Within r2SCAN with HSE06 band edges, Y substituting for Ga in cubic ordered Ga0.25Al0.75P in P-43m (ordered compound, μ_i set to the pure elements) (remark: not converged with the cell's size; not checked against measurements) is found to have a formation energy with Fermi level in mid gap of -0.48 eV and a most stable charge with Fermi level in mid gap of 0.00 e. Si substituting for S in triclinic ordered GeSe0.25S0.75 in P-1 (ordered alloy, 2i site 3-fold coordinated by Ge, average bond length 2.44 Å, elemental reservoirs) was studied in rev-vdW-DF2 with HSE06 band edges (remark: not checked against measurements), where its formation energy with Fermi level in mid gap equals 2.40 eV and its most stable charge with Fermi level in mid gap equals -2 e. C substituting for Se in cubic ordered Mg0.125Zn0.875Se in F-43m (ordered alloy, 16e site, 3 Zn + 1 Mg neighbours at a mean 2.47 Å, pure elements as reservoirs) was studied in rev-vdW-DF2 with HSE06 band edges (remark: not checked against measurements), where its formation energy with Fermi level in mid gap equals 5.06 eV and its most stable charge with Fermi level in mid gap equals -1 e. Within rev-vdW-DF2 with HSE06 band edges, Er on Li's site in ferroelectric LiTaO3 in R3c (with the pure elements as reservoirs) (remark: the guest's 4f shell is frozen; not checked against measurements) is found to have a formation energy with Fermi level in mid gap of -3.72 eV and a most stable charge with Fermi level in mid gap of 2 e. Within rev-vdW-DF2 with HSE06 band edges, interstitial Ag in wurtzite CdS in P63mc (with the pure elements as reservoirs) (remark: a lower state may be missing; not checked against measurements) is found to have a formation energy with Fermi level in mid gap of 0.87 eV and a most stable charge with Fermi level in mid gap of 1 e. An Ar interstitial in cubic ordered Mg0.25Zn0.75Se in P-43m (ordered compound, μ_i set to the pure elements) was studied in HSE (remark: a lower state may be missing; not checked against measurements), where its formation energy with Fermi level in mid gap equals 3.62 eV, its most stable charge with Fermi level in mid gap equals 0.00 e and its formation energy with Fermi level at valence band top (charge 0) equals 3.62 eV. Ru substituting for Si in tetragonal HfSiO4 in I41/amd (at the chemical-potential limit giving the lowest formation energy, Δμ(Ru) = -1.39 eV, Δμ(Si) = -7.1 eV (elemental references)) was studied in r2SCAN with HSE06 band edges (remark: not checked against measurements), where its formation energy with Fermi level in mid gap equals 3.23 eV. A Fe interstitial in monoclinic WO3 in P21/c (each chemical potential set to the energy per atom of the pure element) was studied in rev-vdW-DF2 with HSE06 band edges (remark: a lower state may be missing; not checked against measurements), where its formation energy with Fermi level in mid gap equals -3.05 eV and its most stable charge with Fermi level in mid gap equals 3 e.